Simulation summary

Within ωB97M-V//ωB97X-D3(BJ), the gas-phase ligand exchange HfCl4 + SiH(CH3)3 → HfHCl3 + SiCl(CH3)3 (remark: not checked against measurements) is found to have an enthalpy change from reactants to products at 298 K of 79.0 kJ/mol, a Δ$_r$G(100 °C, 1 bar) of 74.1 kJ/mol, a Δ$_r$G(200 °C, 1 bar) of 72.5 kJ/mol, a Δ$_r$G(300 °C, 1 bar) of 70.8 kJ/mol and a Δ$_r$G(400 °C, 1 bar) of 68.9 kJ/mol.
Within r²SCAN-D4//PBE0-D3(BJ), the gas-phase reaction CH2NCCH → CHCNCH + H is found to have a molar enthalpy of reaction at 298 K of 396.3 kJ/mol.
the gas-phase abstraction MoCl5 + H → MoCl4 + HCl was studied in ωB97M-V//ωB97X-D3(BJ) (remark: this method missed its lab check on transition metals' reaction enthalpies), where its enthalpy change from reactants to products at 298 K equals -272.4 kJ/mol, its Δ$_r$G(100 °C, 1 bar) equals -285.7 kJ/mol, its Δ$_r$G(200 °C, 1 bar) equals -288.6 kJ/mol, its Δ$_r$G(300 °C, 1 bar) equals -291.2 kJ/mol and its Δ$_r$G(400 °C, 1 bar) equals -293.4 kJ/mol.
the gas-phase ligand exchange Cu(iPr-amd) + Al(CH3)2Cl → CuCl + Al(iPr-amd)(CH3)2 (iPr-amd: N,N'-diisopropylacetamidinate) was studied in r²SCAN-D4//ωB97X-D3(BJ) (remark: not checked against measurements), where its enthalpy change from reactants to products at 298 K equals -86.8 kJ/mol.
the gas-phase protolysis NiCp2 + CH3OH → Ni(CH3O)Cp + CpH was studied in ωB97M-V//ωB97X-D3(BJ) (remark: this method missed its lab check on transition metals' reaction enthalpies), where its enthalpy change from reactants to products at 298 K equals 96.6 kJ/mol, its Δ$_r$G(100 °C, 1 bar) equals 80.2 kJ/mol, its Δ$_r$G(200 °C, 1 bar) equals 76.5 kJ/mol, its Δ$_r$G(300 °C, 1 bar) equals 72.9 kJ/mol and its Δ$_r$G(400 °C, 1 bar) equals 69.5 kJ/mol.
the gas-phase reaction CoCp(chd) + NH3 → Co(NH2)(chd) + CpH (chd: 1,3-cyclohexadiene) was studied in r²SCAN-D4//PBE0-D3(BJ) (remark: not checked against measurements; a ground state's spin is unsure), where its reaction enthalpy change, ΔH$_{rxn}$ (298 K) equals 206.9 kJ/mol.
Within ωB97M(2)//PBE0-D3(BJ), the gas-phase reaction Hdmap → CH3N(CH2)CH3 + CH3CHOH (Hdmap: 1-dimethylamino-2-propanol) (remark: not checked against measurements) is found to have a molar enthalpy of reaction at 298 K of 338.2 kJ/mol.
the gas-phase reaction MeCpH → cyclo[C(CH2)CH2CHCHCH] + H (MeCpH: 1-methylcyclopentadiene) was studied in r²SCAN+rVV10//PBE0-D3(BJ) (remark: not checked against measurements), where its molar enthalpy of reaction at 298 K equals 313.9 kJ/mol.